When La2FeCoSi2 (P-4m2) is calculated with PBE, the formation enthalpy is -0.64 eV atom⁻¹. When Ni4InBi (P-6m2) is calculated with LDA (remark: doubtful: it includes the strain energy of another functional's geometry), the formation enthalpy is 0.13 eV atom⁻¹.